Computed values

With r²SCAN ΔSCF on r²SCAN+rVV10 geometries, we obtain for a C atom (in C9H23HfN3; bonded to H, N and C) of the adsorbed product of the step O-Hf(NEtMe)3* + O → O-Hf(NEtMe)2(NMeCHMe)* + OH (earlier: Hf(NEtMe)4 binds at O-H and loses NEtMe as HNEtMe) on hydroxylated monoclinic HfO2(-111), with 2.3 terminal OH and 2.3 bridging OH per nm² (coverage 0.76 per nm²) (remark: not checked against measurements; the product may have lower forms; about the mean of a spin-split line) a C 1s BE shift from C with 2 H, N and C as bonded neighbors in TEMAH vapor of -1.33 eV, an initial-state component of the C 1s CLS relative to C bonded to 2 H, N and C in gaseous TEMAH of 0.25 eV and a final-state part of the C 1s CLS vs. C bonded to 2 H, N and C in gas-phase TEMAH of -1.58 eV.